Computed values

We ran RPBE on Ti_{Ni} in β-nickel monoaluminide (remark: not checked against measurements) and found that its isotropic principal value of the elastic dipole (positive if it expands the crystal) is 9.2 eV.
We ran PBE0-D3(BJ)//ωB97X-D3(BJ) on the reactant complex of the gas-phase oxidative addition Ru(tmm)(CO)2 + CH4 → RuH(CH3)(tmm)(CO)2 (singlet; tmm: trimethylenemethane) (remark: not checked against measurements) and found that its enthalpy at 298 K relative to the separated reactants is -34.9 kJ/mol.
When Ga_{In} in Al₇InN₈ [Cm] (an ordered alloy) is calculated with DD-RSH-CAM, the distance from the Ga atom to its nearest neighbour, N (charge 0) is 1.93 Å and the displacement of the Ga atom from the lattice site (charge 0) is 0.01 Å.
We ran PBE0-D3(BJ) on gaseous ZrMe(OMe)3 and found that its dipole moment is 1.97 D, its HOMO energy is -6.93 eV, its calculated HOMO-LUMO gap is 6.59 eV, its zero-point energy is 415.6 kJ/mol, its standard entropy at 298 K is 506 J/(mol K) and its harmonic wavenumber of the strongest infrared band is 1209 cm-1.
We ran harmonic transition-state theory on optB88-vdW//rev-vdW-DF2 on the loss of iodine from Al(CH₃CH(CH₂)CH₃)3I* to form Al(CH₃CH(CH₂)CH₃)3* and I* on aluminum-terminated Al₃Ta(110) (remark: the same calculation in rev-vdW-DF2 missed its lab check on barriers; only an estimate, as no saddle converged) and found that its log10 of the forward rate constant in s⁻¹ (200 °C) is 8.7, its log10 of the forward rate constant in s⁻¹ (300 °C) is 9.5, its log10 of the forward rate constant in s⁻¹ (400 °C) is 10.0 and its log10 of the backward rate constant in s⁻¹ (300 °C, per site at unit coverages) is 10.5.
We ran DFT-HSE06 on yttrium-doped wurtzite Al₀.₆₇Sc₀.₃₃N (2.08% of cation sites) (stress-free, one quasi-random Al31Sc16YN48 cell) (remark: not checked against measurements) and found that its lattice constant a is 3.278 Å and its lattice constant c is 5.001 Å.
When Tl on Pd's site in amorphous Pd78Cu6Si16 (mean over sites) is calculated with DFT-r2SCAN (remark: not checked against measurements; a learned potential made the glass), the substitution energy (against bulk Tl and bulk Pd) is 0.58 eV.
We ran HSE06 + Boltzmann transport with a constant mean free path on Ge₅Ir₃Y₂ [Ibam] (r2SCAN structure, axes c < a < b) (remark: the same calculation in r2SCAN missed its lab check) and found that its apparent carrier density from the size of the mean Hall coefficient at 295 K is 1.75 ×10²² cm⁻³ and its Hall mobility at 295 K per nm of mean free path is 1.19 cm²/(V s).
We ran DFT-r2SCAN on Li migration by the vacancy mechanism in Ir [Fm-3m] (on Ir's site, paired with a vacancy of Ir) (remark: not checked against measurements) and found that its migration barrier (in all three dimensions) is 2.40 eV, its top of the highest hop in which the guest moves (above the lowest guest-vacancy pair) is 0.72 eV and its solute-vacancy binding energy (positive if they attract) is -0.06 eV.
We ran HSE06 on r2SCAN geometries on an O atom (bonded to 1 Ga and 3 Zn at 1.91 to 2.08 Å) in non-crystalline Ga-Zn oxide of metal composition Ga:Zn = 1:5 (defect-free, quenched sample 1) (remark: such values missed their lab check; a learned potential made the glass) and found that its quadrupole coupling C_Q of ¹⁷O is 2.15 MHz.
We ran DFT-r2SCAN on interstitial H in amorphous Ga-Zn oxide (Ga:Zn = 1:1) (mean over O sites bonded to 3 Zn) (remark: a learned potential made the glass; not checked against measurements) and found that its energy relative to the average O site (charge +1) is -0.63 eV.
When LuTl₃ [Pm3̄m] (r2SCAN structure) is calculated with PBEsol + Boltzmann transport with a constant mean free path (remark: the same calculation in r2SCAN missed its lab check), the apparent carrier density from the size of the mean Hall coefficient at 295 K is 79.8 ×10²² cm⁻³ and the Hall mobility at 295 K per nm of mean free path is 0.0739 cm²/(V s).
When a van der Waals stack of two oppositely oriented HfSe₂ monolayers in the AbC AcB arrangement (under a vertical pressure of 1 GPa, sites lettered from the bottom, anions in capitals) is calculated with HSE06 on r2SCAN+rVV10 geometries (remark: not checked against measurements), the mean electrostatic potential at the upper layer's atoms minus the lower's is 50.0 mV.
When Au_{Si} in α-trisilicon tetranitride [P31c] (on the 6c site with 4 N neighbours at a mean 1.74 Å) is calculated with r2SCAN with HSE06 band edges (remark: spin-orbit coupling matters here, and is left out; less sure for a partly filled d or f shell; the host's gap may be too narrow), the transition level above valence band (+1/0) is 0.94 eV, the transition level below conduction band (+1/0) is 5.19 eV, the transition level above valence band (0/-1) is 2.02 eV, the transition level below conduction band (0/-1) is 4.11 eV, the transition level above valence band (-1/-2) is 2.87 eV and the transition level below conduction band (-1/-2) is 3.26 eV.
When an ordered monolayer of the alcohol C12H26O (R-OH → RO* + H*, R = dodecyl, H* on a surface anion) on bare (0001)-oriented α-Al₂O₃ substrate (2.56 molecules per nm², 1 per cell) is calculated with r2SCAN+rVV10 on rev-vdW-DF2 geometries (remark: this kind of calculation missed its lab check; such changes were mostly too negative), the change in work function on coating (the step in the vacuum level, with no band bending) is 0.90 eV.
When thermal ALD of CoSi2 on Si-terminated CoSi2(111) from CoCl2, then SiH3CH3 (doses: 10 Pa for 2 s then 100 Pa for 10 s, with 5 s purges) is calculated with a mean-field microkinetic model on rev-vdW-DF2 (worse than guessing on published processes) (remark: this model missed its lab check; growth from the precursor alone may be false; some by-products' volatility is assumed; saturation is unsure, as dense layers rebuild the surface; self-limited growth, off the film's composition, with solid C favoured; growth may be false, as a reactant would probably just condense), the net Co growth per cycle (200 °C) is 2.2 atoms/nm² and the net Si growth per cycle (200 °C) is 1.2 atoms/nm².
We ran RPBE//rev-vdW-DF2 on the reaction RuO(tmm)* → Ru(tmm)* + O* on Ru(10-15) (tmm: trimethylenemethane) and found that its activation barrier from the adsorbed reactant is 0.71 eV.
When Cl substituting for Si at the coincidence interface of tetragonal WSi2(110) with Ta-terminated WC-type TaN(0001) (one solute atom per 0.71 nm², matched at 4:9 surface cells, rotated by 0.2°, TaN strained by 3.1% and 2.3%) is calculated with RPBE (remark: the same calculation in r2SCAN missed its lab check; an idealized interface, with no sites tried inside the TaN; the conductor would break within itself first), the Rice-Wang change in the work of separation per solute atom (negative if embrittling) (solute on the WSi2 fracture surface) is -3.91 eV.
We ran DFT-r2SCAN on an In atom (bonded to 4 O at 2.03 to 2.15 Å) in non-crystalline In-Zn oxide of metal composition In:Zn = 1:2 (defect-free, quenched sample 2) (remark: such values missed their lab check, which had only other elements; a learned potential made the glass) and found that its quadrupole coupling C_Q of ¹¹⁵In is 216 MHz and its field-gradient asymmetry η is 0.77.
We ran transition-state theory with Eckart tunneling on ωB97M-V//ωB97X-D3(BJ) on the gas-phase oxidative addition Pt(CH3)2(cod) + SiH2Cl2 → PtH(SiHCl2)(CH3)2(cod) (cod: 1,5-cyclooctadiene) (remark: this method missed its lab check on rates; may be far slower at low pressure) and found that its log10 of the rate constant in cm³ molecule⁻¹ s⁻¹ (100 °C, high-pressure limit) is -22.7, its log10 of the rate constant in cm³ molecule⁻¹ s⁻¹ (200 °C, high-pressure limit) is -21.3, its log10 of the rate constant in cm³ molecule⁻¹ s⁻¹ (300 °C, high-pressure limit) is -20.4 and its log10 of the rate constant in cm³ molecule⁻¹ s⁻¹ (400 °C, high-pressure limit) is -19.7.
When the formation of Ge(OH)₂(OOH)(SiH₃) and SiH₄ from H₂O₂ and Ge(OH)₂(SiH₃)₂ in aqueous solution (undissociated molecules at 1 mol/L in pure water, no explicit solvent) is calculated with LC-ωPBE-D3(BJ)/SMD//B3LYP-D4 (remark: checked against only a few measurements), the Gibbs energy of reaction at 25 °C is -19.4 kJ/mol.
When the gas-phase oxidative addition of NH₃ to Co(CO)₃ to form CoH(NH₂)(CO)₃ is calculated with ωB97M-V//ωB97X-D3(BJ) (remark: this method missed its lab check on activation energies), the activation enthalpy at 298 K (from separated reactants, doublet path) is 91.3 kJ/mol.
We ran DFT-r2SCAN on an In atom (bonded to 6 O; 2.61 Å from the defect) at interstitial H (charge +1; as a hydroxyl; nearest metals Zn at 2.5 Å, Ga at 2.6 Å, In at 2.6 Å, Zn at 2.9 Å and In at 3.1 Å) in melt-quenched amorphous InGaZnO₄ (quench rate 270 K/ps) (remark: not checked against measurements; a learned potential made the glass; without the cell's charged background, about 0.2 eV higher per unit of positive charge; with the core hole its sign may differ) and found that its initial-state In 1s binding-energy shift (relative to its element's mean in the defect-free film) is -0.40 eV and its initial-state In 1s binding-energy shift (relative to the same atom without the defect) is -0.04 eV.
When the band of the Si-H stretch of SiH bonded to three Si (one mode per cell) at the reacting site before the step Si-H* + HfCl4 → Si-HfCl3* + HCl on Si(100)-(2×1):H with one H bonded to each Si of every dimer (1.2 nm² cell) is calculated with DFT-PBEsol (remark: not checked against measurements; rough, from few k-points), the infrared intensity (per cell, summed over both in-plane directions) is 19 km/mol.